DFT results

Task: estimate the r2SCAN result for Ca5Pt4Au (P4/mmm).
Answer: heat of formation -0.9 eV atom⁻¹

Q: What does r2SCAN give for SnSrF6 (R-3)?
A: The hull distance is 14 meV/atom, the energy of cohesion is 4.61 eV atom⁻¹, the density ρ is 5.05 g/cm3 and the E_form (SOC) is -3.318 eV atom⁻¹.

Q: What does r2SCAN+rVV10 shifted to the HSE06 gap give for CsPaOBr4 (C2/m)?
A: The real part of the refractive index for E ∥ b at 589 nm is 1.85, the n(589 nm) nearly ⊥ bc is 1.96 and the refractive index at 589 nm at 9° to the c axis is 2.00.

Q: What does HSE06 give for Eu3O4Br (Cmcm)?
A: The calculated lowest direct bandgap is 3.00 eV.

Q: What does r2SCAN give for PtNi3V (Cm)?
A: The m(V) is -0.23 Bohr magnetons and the m(Pt) is 0.10 Bohr magnetons.

Task: estimate the r2SCAN+U result for ThPuBr6 (R-3).
Answer: E_VBM − E_VBM(opposite spin) 3.73 eV and absolute difference between majority- and minority-spin CBM energies 0.07 eV

Q: What does r2SCAN give for Au2SiSb (R-3m)?
A: The minimum Au–Si interatomic distance is 2.58 Å and the minimum Au–Sb interatomic distance is 2.88 Å.

Task: estimate the r2SCAN+U result for VLiHP2O7 (P-1).
Answer: average volume per atom 10 Å^3/atom

Q: What does r2SCAN give for Ga4CoSm (Cmcm)?
A: The reflectivity at 450 nm is 58 %, the reflectivity at 550 nm is 58 %, the reflectivity at 633 nm is 55 % and the reflectivity at 650 nm is 56 %.

Q: What does r2SCAN give for Pt2Ca4Sr (P2_1/m)?
A: The density of states at the Fermi level is 0.42 per eV per atom.

Task: estimate the r2SCAN result for Mo5W6V (Immm).
Answer: plasma energy ħω_p 6.24 eV, rms band velocity at the Fermi level 7.30 ×10⁵ m/s, bulk resistivity × electron mean free path 9.93 ×10⁻¹⁶ Ω m², min. plasma freq. 5.98 eV, plasma frequency along the direction where it is highest 6.45 eV and ρλ product along the best axis 9.49 ×10⁻¹⁶ Ω m²

Q: What does r2SCAN give for ordered LaRh2Sn0.5Ge1.5 (P-4m2)?
A: The total DOS at the Fermi energy calculated with SOC is 0.57 per eV per atom.